r2SCAN run on ScHf2Pd3 (No. 74) finished: imaginary part of the interband dielectric function at 0.5 eV = 87, imaginary part of the interband dielectric function at 0.75 eV = 56, imaginary part of the interband dielectric function at 1 eV = 28, imaginary part of the interband dielectric function at 1.25 eV = 16, imaginary part of the interband dielectric function at 1.5 eV = 12, imaginary part of the interband dielectric function at 2 eV = 8.3